DFT results

formula; symmetry; theory; remark; result
tetragonal SrZrCo2; P4/mmm; HSE; -; "average DOS within approximately ±0.2 eV of the Fermi level 0.577 states/eV per atom; spin polarization around the Fermi energy -20.28 %; maximum atom-resolved spin moment 1.776 μ_B"
monoclinic Ta4ZrTi3Si4; C2/m; GGA-PBEsol; doubtful: it relaxed to a cell whose proportions differ from the given one's by over 8%; "polycrystalline longitudinal sound velocity 5.511 km/s; transverse sound velocity vt of the polycrystalline aggregate 2.907 km/s; θD from the mean sound velocity 385.9 K"
orthorhombic Cs2SeF2BrCl3; Fmm2; PET-MAD-S 1.6 (machine-learned potential); -; volume per atom 29.7 A^3/atom
rhombohedral InGa2B2Sb5; R3m; PET-OMAD-S (machine-learned potential); -; volume per atom 24.9 A^3/atom